Computed values

r2SCAN-D4//ωB97X-D3(BJ) gives the reactant complex of the gas-phase ligand exchange ScCp2Cl + SiH3N(CH3)2 → Sc(N(CH3)2)Cp2 + SiH3Cl (calculated as a singlet) (remark: not checked against measurements) an enthalpy relative to the separated reactants at 298 K of -54.0 kJ/mol.
PBE0-D3(BJ)//ωB97X-D3(BJ) (ωB97X-V for some structures) predicts that the reactant complex of the gas-phase protolysis RuOF4 + H2O2 → RuO(OOH)F3 + HF (singlet) (remark: not checked against measurements) has an enthalpy relative to the separated reactants at 298 K of -42.8 kJ/mol.
PW6B95-D3(BJ)//ωB97X-D3(BJ) predicts that the reactant complex (RC) for the ligand-exchange reaction Ti(C2H5)2F2 + Zn(C2H5)2 → Ti(C2H5)3F + Zn(C2H5)F in the gas phase (calculated as a singlet) (remark: not checked against measurements) has an enthalpy relative to the separated reactants at 298 K of -25.2 kJ/mol.
ωB97M-V//ωB97X-D3(BJ) gives an intermediate of the gas-phase reaction Mo(N(CH3)2)4 + Si(NH2)4 → Mo(N(CH3)2)3(NH2) + Si(NH2)3(N(CH3)2) (singlet, with both the old and the new bonds; second reactant: a molecular model of an amino group; surface modeled: silicon nitride) (remark: not checked against measurements; spin-contaminated) an enthalpy relative to the separated reactants at 298 K of -4.7 kJ/mol.
PBE0-D3(BJ)//ωB97X-D3(BJ) predicts that the entrance-channel complex of the gas-phase Rh(CH2CHCH2)(CO) + N2H4 → Rh(CH2CHCH2)(NH2)2(CO) oxidative addition (calculated as a singlet) (remark: not checked against measurements) has an enthalpy relative to the separated reactants at 298 K of -121.3 kJ/mol.
ωB97M-V//ωB97X-D3(BJ) predicts that the reactant complex of the gas-phase protolysis Sc(NH2)2Br + NH3 → Sc(NH2)3 + HBr (singlet) (remark: not checked against measurements) has an enthalpy relative to the separated reactants at 298 K of -117.3 kJ/mol.
PBE0-D3(BJ)//ωB97X-D3(BJ) predicts that the reactant complex of the gas-phase reaction HfCp2Cl2 + Si(NH2)4 → Hf(NH2)CpCl2 + Si(NH2)3(cyclo[CHCHCHCHCH]) (singlet; second reactant: a molecular model of an amino group; surface modeled: silicon nitride) (remark: not checked against measurements) has an enthalpy relative to the separated reactants at 298 K of -29.0 kJ/mol.
ωB97M-V//ωB97X-D3(BJ) gives the ZrF4·(CH3)3CNH2 adduct preceding gas-phase protolysis to Zr((CH3)3CNH)F3 and HF (calculated as a singlet) (remark: not checked against measurements) an enthalpy relative to the separated reactants at 298 K of -105.4 kJ/mol.